Compound	Theory	Remark	Bond dissociation energy at 0 K [eV]
Cl atom loss from gaseous SnCl2Br2 to form SnClBr2	r2SCAN-D4//ωB97X-D3(BJ)	not checked against measurements	3.41